Computed values

* MoP (P-6m2), Co migration by the vacancy mechanism, on Mo's site, paired with a vacancy of Mo: r2SCAN (remark: this method missed its lab check) activation energy for diffusion with a frozen-in vacancy concentration 3.66 eV
* RuAl (Pm-3m, cubic), vacancy-assisted Ni migration, substituting for Ru, as a complex with a vacant Ru site: r2SCAN (remark: this method missed its lab check) activation energy for diffusion with a frozen-in vacancy concentration 2.18 eV
* NiSi (Pnma, orthorhombic), vacancy-assisted Cu migration, at a Ni lattice site with a paired Ni vacancy, cell axes ordered b < a < c: optB86b-vdW on r2SCAN geometries (remark: the same calculation in r2SCAN missed its lab check) activation energy for diffusion with a frozen-in vacancy concentration 2.22 eV
* TiAlN2 (I41/amd, tetragonal), vacancy-assisted Ru migration, atomically ordered alloy, impurity substituting for nitrogen and paired with a vacant nitrogen site: PBEsol on r2SCAN geometries (remark: the same calculation in r2SCAN missed its lab check; a lower path may be missing) activation energy for diffusion with a frozen-in vacancy concentration 2.38 eV
* Ti2N (P42/mnm, tetragonal), vacancy-assisted Ta migration, substituting for Ti, as a complex with a vacant Ti site: RPBE on r2SCAN geometries (remark: the same calculation in r2SCAN missed its lab check) activation energy for diffusion with a frozen-in vacancy concentration 2.81 eV
* MoSi2 (I4/mmm, tetragonal), vacancy-assisted W migration, substituting for Mo, as a complex with a vacant Mo site: PBEsol on r2SCAN geometries (remark: the same calculation in r2SCAN missed its lab check; may not be converged with the cell's size; a structure wasn't relaxed in its final electronic state) activation energy for diffusion with a frozen-in vacancy concentration 6.61 eV
* NiAl (Pm-3m, cubic), vacancy-assisted Cu migration, substituting for Al, as a complex with a vacant Al site: optB86b-vdW on r2SCAN geometries (remark: the same calculation in r2SCAN missed its lab check) activation energy for diffusion with a frozen-in vacancy concentration 2.15 eV
* TiN (Fm-3m, cubic), vacancy-assisted Ru migration, substituting for N, as a complex with a vacant N site: r2SCAN (remark: this method missed its lab check) activation energy for diffusion with a frozen-in vacancy concentration 2.75 eV
* WC (P-6m2, hexagonal), vacancy-assisted Si migration, substituting for W, as a complex with a vacant W site: RPBE on r2SCAN geometries (remark: the same calculation in r2SCAN missed its lab check) activation energy for diffusion with a frozen-in vacancy concentration 2.52 eV
* TiB2 (P6/mmm, hexagonal), vacancy-assisted Mo migration, substituting for Ti, as a complex with a vacant Ti site: r2SCAN (remark: this method missed its lab check; may not be converged with the cell's size) activation energy for diffusion with a frozen-in vacancy concentration 6.75 eV
* WSi2 (I4/mmm, tetragonal), vacancy-assisted Mg migration, substituting for Si, as a complex with a vacant Si site: r2SCAN (remark: this method missed its lab check; may not be converged with the cell's size) activation energy for diffusion with a frozen-in vacancy concentration 1.00 eV
* Ti5Si3 (P63/mcm), Co migration by the vacancy mechanism, on Ti's site, paired with a vacancy of Ti: RPBE on r2SCAN geometries (remark: the same calculation in r2SCAN missed its lab check) activation energy for diffusion with a frozen-in vacancy concentration 2.39 eV